Computed values

formula	case	functional	remark	result
unmodified cobalt (0001)	ordered monolayer of the carboxylic acid C8H8O2 (R-COOH → RCOO* + ½ H2, R = benzyl)	r²SCAN+rVV10 on rev-vdW-DF2 geometries	not checked against measurements; a small difference, which magnifies errors	ΔE per added molecule (3.17 → 3.81 molecules/nm², ΔE < 0 favorable) -1.8 eV; ΔE per added molecule (3.81 → 4.76 molecules/nm², ΔE < 0 favorable) -1.2 eV
unmodified ruthenium (0001)	ordered monolayer of the amine C10H6F17N (R-NH2 → RNH2*, R = 1H,1H,2H,2H-perfluorodecyl)	rev-vdW-DF2	not checked against measurements; a small difference, which magnifies errors	ΔE per added molecule (2.27 → 2.65 molecules/nm², ΔE < 0 favorable) -2.1 eV; ΔE per added molecule (2.65 → 3.17 molecules/nm², ΔE < 0 favorable) -1.4 eV
clean rutile TiO<sub>2</sub> (110) surface	ordered monolayer of the alcohol C12H26O (R-OH → RO* + H*, R = dodecyl, H* on a surface anion)	optB88-vdW on rev-vdW-DF2 geometries	not checked against measurements; sensitive to the slab's thickness; a small difference, which magnifies errors; at one density or more, not every molecule is bonded to the surface; at one density or more, protons moved, so the layer isn't quite the equation's product	ΔE per added molecule (3.49 → 5.23 molecules/nm², ΔE < 0 favorable) -1.8 eV
bare monoclinic WO<sub>3</sub>(001) substrate	ordered monolayer of the carboxylic acid C7HF5O2 (R-COOH → RCOO* + H*, R = pentafluorophenyl, H* on a surface anion)	rev-vdW-DF2	not checked against measurements; a small difference, which magnifies errors; at one density or more, protons moved, so the layer isn't quite the equation's product	ΔE per added molecule (1.84 → 3.69 molecules/nm², ΔE < 0 favorable) -1.4 eV
bare GaN(10-10) surface	ordered monolayer of the phosphonic acid C11H26NO3P (R-PO(OH)2 → RPO3H* + H*, R = 11-aminoundecyl, H* on a surface anion)	optB88-vdW on rev-vdW-DF2 geometries	not checked against measurements; a small difference, which magnifies errors; at one density or more, protons moved, so the layer isn't quite the equation's product	ΔE per added molecule (2.43 → 3.04 molecules/nm², ΔE < 0 favorable) -7.0 eV; ΔE per added molecule (3.04 → 4.06 molecules/nm², ΔE < 0 favorable) -3.5 eV
bare CoSi2(111), ending in a Si-Co-Si trilayer	ordered monolayer of the thiol C12H26S (R-SH → RS* + ½ H2, R = dodecyl)	optB88-vdW on rev-vdW-DF2 geometries	not checked against measurements; a small difference, which magnifies errors	ΔE per added molecule (3.28 → 4.10 molecules/nm², ΔE < 0 favorable) -2.5 eV; ΔE per added molecule (4.10 → 5.47 molecules/nm², ΔE < 0 favorable) 1.6 eV
bare Ta(110)	ordered monolayer of the amine C18H39N (R-NH2 → RNH2*, R = octadecyl)	BEEF-vdW on rev-vdW-DF2 geometries	not checked against measurements; a small difference, which magnifies errors	ΔE per added molecule (3.72 → 4.35 molecules/nm², ΔE < 0 favorable) -2.7 eV; ΔE per added molecule (4.35 → 5.21 molecules/nm², ΔE < 0 favorable) -0.9 eV
unmodified aluminum (111)	ordered monolayer of the amine C12H27N (R-NH2 → RNH2*, R = dodecyl)	r²SCAN+rVV10 on rev-vdW-DF2 geometries	not checked against measurements; a thicker slab binds a little more weakly; a small difference, which magnifies errors	ΔE per added molecule (3.63 → 4.15 molecules/nm², ΔE < 0 favorable) -1.1 eV; ΔE per added molecule (4.15 → 4.84 molecules/nm², ΔE < 0 favorable) -1.1 eV
unmodified platinum (111)	ordered monolayer of the alcohol C4H10O (R-OH → RO* + ½ H2, R = butyl)	r²SCAN+rVV10 on rev-vdW-DF2 geometries	not checked against measurements; a small difference, which magnifies errors	ΔE per added molecule (3.75 → 4.28 molecules/nm², ΔE < 0 favorable) 0.5 eV; ΔE per added molecule (4.28 → 5.00 molecules/nm², ΔE < 0 favorable) -0.1 eV
bare MgO(100) surface	ordered monolayer of the thiol C4H10S (R-SH → RS* + H*, R = butyl, H* on a surface anion)	r²SCAN+rVV10 on rev-vdW-DF2 geometries	not checked against measurements; a small difference, which magnifies errors; at one density or more, protons moved, so the layer isn't quite the equation's product	ΔE per added molecule (3.25 → 3.79 molecules/nm², ΔE < 0 favorable) 0.1 eV; ΔE per added molecule (3.79 → 4.55 molecules/nm², ΔE < 0 favorable) -1.6 eV
bare monoclinic HfO<sub>2</sub>(-111) substrate	ordered monolayer of the carboxylic acid C7H5F9O2 (R-COOH → RCOO* + H*, R = 1H,1H,2H,2H-perfluorohexyl, H* on a surface anion)	rev-vdW-DF2	not checked against measurements; a small difference, which magnifies errors	ΔE per added molecule (2.29 → 3.44 molecules/nm², ΔE < 0 favorable) -2.0 eV
bare θ-TaN(0001), Ta termination	ordered monolayer of the amine C12H27N (R-NH2 → RNH2*, R = dodecyl)	rev-vdW-DF2	not checked against measurements; the uncoated surface has a lower, rebuilt form; a small difference, which magnifies errors	ΔE per added molecule (3.84 → 4.48 molecules/nm², ΔE < 0 favorable) -1.8 eV; ΔE per added molecule (4.48 → 5.38 molecules/nm², ΔE < 0 favorable) -1.3 eV